Computed values

* Hf$_{4}$CaN$_{6}$ [Cmcm]: r2SCAN meta-GGA first-neighbor distance r(Hf–N) 2.00 Å, first-neighbor distance r(Ca–N) 2.35 Å
* CaLa5Sb6 [C2/m]: r²SCAN+rVV10 first-neighbor distance r(La–Sb) 3.25 Å, first-neighbor distance r(Ca–Sb) 3.26 Å
* ThRb$_{2}$Cl$_{6}$ [P2$_{1}$/c]: r²SCAN+rVV10 first-neighbor distance r(Th–Cl) 2.68 Å, first-neighbor distance r(Rb–Cl) 3.30 Å
* WTbBa$_{2}$O$_{6}$ [C2/m]: r²SCAN+U first-neighbor distance r(W–O) 1.92 Å, first-neighbor distance r(Tb–O) 2.24 Å, first-neighbor distance r(Ba–O) 2.83 Å
* CeNaRb$_{2}$F$_{8}$ [I$\bar{4}$m2]: r2SCAN meta-GGA first-neighbor distance r(Ce–F) 2.27 Å, first-neighbor distance r(Na–F) 2.58 Å, first-neighbor distance r(Rb–F) 2.76 Å
* Cu2Mn3Cr(PO4)6 [P1]: r²SCAN+U first-neighbor distance r(P–O) 1.50 Å, first-neighbor distance r(Mn–O) 1.83 Å, first-neighbor distance r(Cr–O) 1.93 Å, first-neighbor distance r(Cu–O) 2.00 Å
* RhCo$_{5}$Zr$_{6}$ [Cmmm]: r2SCAN meta-GGA first-neighbor distance r(Zr–Co) 2.76 Å, first-neighbor distance r(Zr–Rh) 2.81 Å
* ClO$_{2}$BF$_{4}$ [Cc]: r²SCAN+rVV10 first-neighbor distance r(B–F) 1.38 Å, first-neighbor distance r(Cl–O) 1.41 Å
* Ra2AmTaO6 [I4/m]: r2SCAN meta-GGA first-neighbor distance r(Ta–O) 2.00 Å, first-neighbor distance r(Am–O) 2.33 Å, first-neighbor distance r(Ra–O) 3.03 Å
* AcIO4 [P21/c]: r2SCAN meta-GGA first-neighbor distance r(I–O) 1.85 Å, first-neighbor distance r(Ac–O) 2.51 Å
* PbHgPd$_{4}$Li$_{2}$ [R$\bar{3}$m]: r2SCAN meta-GGA first-neighbor distance r(Li–Pd) 2.71 Å, first-neighbor distance r(Pd–Pb) 2.74 Å, first-neighbor distance r(Pd–Hg) 2.76 Å
* NpAgCa$_{2}$O$_{6}$ [C2/m]: r2SCAN meta-GGA first-neighbor distance r(Np–O) 1.94 Å, first-neighbor distance r(Ag–O) 2.14 Å, first-neighbor distance r(Ca–O) 2.28 Å
* La$_{4}$B$_{6}$O$_{15}$ [C2/c]: r2SCAN meta-GGA first-neighbor distance r(B–O) 1.43 Å, first-neighbor distance r(La–O) 2.37 Å
* C$_{10}$H$_{17}$IO$_{5}$ [P2$_{1}$]: r²SCAN+rVV10 first-neighbor distance r(H–O) 0.98 Å, first-neighbor distance r(C–H) 1.09 Å, first-neighbor distance r(C–O) 1.41 Å, first-neighbor distance r(C–I) 2.15 Å
* perovskite-type InSc$_{3}$B: r2SCAN meta-GGA first-neighbor distance r(Sc–B) 2.34 Å, first-neighbor distance r(Sc–In) 3.31 Å
* CdPtBr5 [C2/c]: r²SCAN+rVV10 first-neighbor distance r(Pt–Br) 2.45 Å, first-neighbor distance r(Cd–Br) 2.70 Å
* AuAg$_{2}$La$_{2}$ [Amm2]: r2SCAN meta-GGA first-neighbor distance r(Ag–Au) 2.80 Å, shortest Ag–Ag distance 2.89 Å, first-neighbor distance r(La–Ag) 3.13 Å, first-neighbor distance r(La–Au) 3.14 Å
* ScAgSrF$_{6}$ [P$\bar{3}$1c]: r2SCAN meta-GGA first-neighbor distance r(Sc–F) 2.02 Å, first-neighbor distance r(Sr–F) 2.44 Å, first-neighbor distance r(Ag–F) 2.45 Å
* Y$_{6}$SiAs$_{2}$S$_{3}$ [C2/m]: r2SCAN meta-GGA first-neighbor distance r(Y–Si) 2.80 Å, first-neighbor distance r(Y–As) 2.84 Å, first-neighbor distance r(Y–S) 2.84 Å
* In$_{3}$CoBa [Pm$\bar{3}$m]: r2SCAN meta-GGA first-neighbor distance r(Co–In) 2.53 Å, first-neighbor distance r(Ba–In) 3.57 Å
* LiTlY2S4 [Cmcm]: r2SCAN meta-GGA first-neighbor distance r(Li–S) 2.34 Å, first-neighbor distance r(Y–S) 2.71 Å, first-neighbor distance r(Tl–S) 3.12 Å
* AuCu3-type Ga$_{3}$Sc: r2SCAN meta-GGA first-neighbor distance r(Sc–Ga) 2.88 Å
* Au$_{4}$Sb [I4/m]: r2SCAN meta-GGA shortest Au–Au distance 2.94 Å, first-neighbor distance r(Au–Sb) 3.00 Å
* Pt$_{3}$Sr$_{2}$Ba$_{2}$ [C2/m]: r2SCAN meta-GGA first-neighbor distance r(Sr–Pt) 3.01 Å, first-neighbor distance r(Ba–Pt) 3.24 Å